Ba2TiSnO6 (space group Pmm2) / GW (G0W0@PBEsol) / computed direct band gap 3.672 eV
TaNb2AsO10 (space group Pm), -1% uniaxial strain along [010] / GGA-PBEsol / strain energy per atom 0.974 meV per atom / uniaxial normal stress (compression negative) -2.155 GPa
alpha-quartz SiO2 (space group P3221) / non-SCC DFTB (tight binding) / energy relative to the P6322 phase -9.86 meV per atom
Fe4MnC2As (space group I4/mcm) / GGA-PBE / lattice parameter along the a axis 5.580 Å / c lattice constant 10.15 Å
L11 AgSbTe2 / PW91 / electronic density of states near the Fermi level (within about 0.2 eV) 0.271 states/eV per atom / average Fermi velocity 7.168 10⁵ m/s
NaAgCl2 (space group P-3m1) / PW91 (remark: doubtful: it includes the strain energy of another functional's geometry) / energy relative to the P3m1 ordering -1.747 meV per atom
magnesium antimonide (Mg3Sb2) (space group P-3m1) / SevenNet-0 (machine-learned potential) / ΔE_f -0.33 eV per atom; vs measured: formation enthalpy -68 kcal/mol
Ge2ZrTiO6 (space group Fm-3m) / GGA-PBE (remark: doubtful: it includes the strain energy of another functional's geometry) / ΔE_f -2.01 eV per atom
intermetallic CoAuAl6 (space group P-6m2) / r²SCAN / electronic density of states near the Fermi level (within about 0.2 eV) 0.512 states/eV per atom
Sn (space group Pm-3m) / GGA-PBE / bulk modulus 46 GPa; vs measured: Sn (β, I41/amd): bulk modulus 58.2 GPa (293 K)
cadmium aluminum gallium sulfide (Cd2Al3GaS8) (space group C2), (010)-plane biaxial strain: +4.5% / r²SCAN / computed bandgap energy 2.70 eV
Hf2SSe3, 2D form / GGA-PBEsol / electron affinity (EA) 5.12 eV
intermetallic LaNiGa2 (space group Cmmm), under 9 GPa pressure / GGA-PBEsol / electronic density of states near the Fermi level (within about 0.2 eV) 0.689 states/eV per atom
strontium magnesium fluoride (SrMgF4) (space group Cmc21), +2% biaxial strain in (001), no Poisson relaxation / GGA-PBE / CBM effective mass 0.54 m₀
SbB5N6 (space group Amm2) / PBE+D3(BJ) / electronic density of states near the Fermi level (within about 0.4 eV) 0.201 states/eV per atom
Zr3Se5Te (space group P3m1) / PBE+D3(BJ) (remark: doubtful) / electronic density of states near the Fermi level (within about 0.2 eV) 0.164 states/eV per atom